According to r2SCAN meta-GGA, Pt2Ga3Ge (Pnma) has a ρ of 10.55 g/cm^3, a formation energy ΔE_cp relative to the most competing phases of 3 meV/atom, a cohesion energy of 4.50 eV/atom and a total density of states (TDOS) at E_F of 0.37 per eV per atom. According to HSE06 hybrid DFT, GdCuO2 (I41/amd) has a computed energy gap of 3.08 eV. According to r2SCAN meta-GGA, Si4C4O (P-3m1) has a G of 184 GPa and a Young's modulus of 434 GPa. At the HSE06 hybrid DFT level, SrTiN2 (P4/nmm) shows a net spin moment of 0.00 μB/atom. According to r2SCAN+U, Ag2Ni3Mn3FePt(AsO4)2(PO4)4 (P2) (remark: the magnetic order is undecided) has a maximum on-site magnetic moment of 4.28 μ_B, a μ_0M_s of 0.00 T and a magnetic energy difference ΔE = E_other − E_FM (lowest-energy other order) of -5 meV per magnetic atom. At the r2SCAN meta-GGA level, LiVSe2 (P63/mmc) (temperature: 300) shows a Γ_4ph/Γ_total of heat-carrying phonons at 300 K (r2SCAN, BTE) of 8.5 % and a thermal-conductivity-weighted median phonon mean free path at 300 K from r2SCAN BTE calculations of 22.4 nm. At the GGA-PBEsol level, Hf4Si3AsTe4 (P-42m) shows a phonon-limited electrical resistivity at 300 K in the lowest-resistivity direction of 12.99 μΩ·cm, an electrical resistivity anisotropy ratio (max/min) of 6.37, a phonon contribution to the electrical resistivity at 77 K (Ziman formula) of 2.43 μΩ·cm, a relative temperature coefficient of the electron-phonon resistivity, d(ln ρ)/dT, at 300 K of 0.384 % per K, a Drude scattering time τ at 300 K of 24.3 fs and a plasma frequency (PBEsol) of 3.34 eV. According to perturbation theory (r2SCAN), PdBr2 (Pnnm) (temperature: 600, bands: hse06, carriers: electrons, doping: 19) has an electronic dielectric constant supplied to AMSET of 6.4.